PrZnSbO [P4/nmm], (102) surface, ending in ZnO over Sb | r2SCAN | specific surface energy 0.59 J/m²
FeTi2P3O12 [R-3c, No. 167], (10-11) slab, a half layer of PO2 termination above O | r2SCAN | specific surface energy 1.06 J/m²
Fe2Sc3Si3 [Cmcm, No. 63], (010) slab, 2 Sc termination above 2 Si | r2SCAN | specific surface energy 1.32 J/m²
SrMo2(PO4)3 [R-3c], (10-14) surface, ending in O over O and Mo | r2SCAN | specific surface energy 0.88 J/m²